Computed values

Formula & Space group & System & Functional & Remark & Result \\
\hline
tetragonal ordered Ga$_{0.5}$Al$_{0.5}$Sb & P-4m2, no. 115 & - & HSE06 & - & theoretical least direct gap 1.26 eV; theoretical band gap with spin-orbit coupling 0.87 eV \\
orthorhombic AlMgSbTe & Pmn2$_{1}$, no. 31 & wavelength: 355, thickness: 2000, diameter: 80, bias: 5, gap: HSE06, bands: semilocal, shift: 0.83 & a photodiode's simulation (drift-diffusion from r2SCAN+rVV10 and HSE06, with an input set by hand) & with an input set by hand & photodiode bandwidth 8.59 GHz; quantum efficiency at 355 nm 88 %; bandwidth-efficiency product 7.53 GHz; saturation current density 887.3 A/cm² \\
rhombohedral RbGeH$_{3}$ & R3m, no. 160 & - & r2SCAN+rVV10 & - & bulk modulus 13 GPa \\
trigonal Zn$_{5}$Cu$_{6}$Mg & P-3m1, no. 164 & - & r2SCAN & - & bulk modulus 120 GPa \\
trigonal ordered Ga$_{0.2}$Al$_{0.8}$N & P3m1, no. 156 & - & HSE06 & - & theoretical band gap 4.39 eV \\
tetragonal HgAg$_{2}$SiTe$_{4}$ & I-4, no. 82 & temperature: 300, bands: hse06, carriers: electrons, doping: 19 & strained cells' stresses (r2SCAN) & - & longitudinal modulus, as AMSET was given it 63 GPa \\
MgSiAs2 & C222 & wavelength: 850, thickness: 600, diameter: 5, bias: 1.2, gap: HSE06, bands: hse06, shift: -0.3 & a photodiode's simulation (drift-diffusion from r2SCAN and HSE06, with an input set by hand) & with an input set by hand & photodiode bandwidth 64.73 GHz; quantum efficiency at 850 nm 27 %; bandwidth-efficiency product 17.69 GHz; saturation current density 23170.4 A/cm² \\
orthorhombic GaInAu$_{2}$Te$_{4}$ & Pccm, no. 49 & - & r2SCAN & - & density 7.06 g/cm³; energy above competing phases 10 meV/atom; cohesive energy 2.95 eV/atom \\